## ordered Al0.5Ga0.5BAs2 (P-42m, No. 111)
PBEsol results
remark: doubtful
static dielectric constant ε0: 14

## zirconium titanium nitride (ZrTi2N3) (P-3m1, No. 164), neutral point defect Zr_Ti, 24 atoms per supercell
PBE results
average DOS within approximately ±0.4 eV of the Fermi level: 0.380 states/eV per atom

## (100)-oriented monoclinic Ga2O3 surface, 17.9 Å thick film
PBE+D3 results
remark: doubtful: it includes the strain energy of another functional's geometry
surface formation energy: 0.7 J m-2

## Mg3CdH5F3 (Amm2, No. 38)
PBE results
calculated Eg: 2.8 eV

## ordered PtGe0.5Si0.5 (P2_1/m, No. 11)
revPBE results
remark: doubtful: it includes the strain energy of another functional's geometry
formation energy from the elements: -0.5 eV/atom

## ScBi3S2Se2Te2, sheet
HSE06 results
calculated Eg: 1.7 eV

## Sc5AlN6 (C2/m), Ti substituting for Sc (site 1 of 3), 1 in 10
PBEsol results
substitutional energy: 0.0 eV

## (10-10)-oriented ordered CuIn0.5Al0.5O2 surface (P-3m1, No. 164), 13.3 Å thick film
PBE+D3(BJ) results
remark: doubtful: it includes the strain energy of another functional's geometry
surface formation energy: 0.7 J m-2

## BiSbSeTe2, neutral point defect Se_Sb in a sheet, 20 atoms per supercell
PBEsol results
distance between the outermost atomic planes: 7.234 Å
mean outward relaxation of the nearest neighbours around the defect: 0.113 Å
maximum atomic displacement in the host lattice: 0.396 Å

## ordered W0.75Mo0.25S2 (Pmm2, No. 25), point defect P_S (site 2 of 4), 1 out of 16
PBE+D3(BJ) results
substitutional energy: 1.8 eV

## ordered InP0.5Sb0.5 (R3m, No. 160)
PET-OMAD-S (machine-learned potential) results
formation energy from the elements: -0.1 eV/atom

## ordered Ta0.5Nb0.5Ru (P4/mmm, No. 123)
r2SCAN+rVV10 results
average DOS within approximately ±0.2 eV of the Fermi level: 0.802 states/eV per atom
average electron speed at the Fermi level: 4.212 10⁵ m/s

## (11-20)-oriented CuPt-ordered Ga0.5Al0.5As surface, 6.1 Å thick film
PBE+D3(BJ) results
EA: 4.8 eV

## Be2Mn (P63/mmc), (10-10) surface, 10.7 Å film
PBEsol results
remark: doubtful
mean nearest-neighbour (NN) spacing: 2.109 Å
separation of the film's two opposite outermost atomic planes: 9.711 Å
minimum interatomic distance: 1.949 Å

## intermetallic Li11Mg (P-6m2, No. 187)
rSCAN results
average DOS within approximately ±0.4 eV of the Fermi level: 0.411 states/eV per atom

## RbLiF2 (C2/c), (001) surface, 11.6 Å film
PBE results
EA: 0.9 eV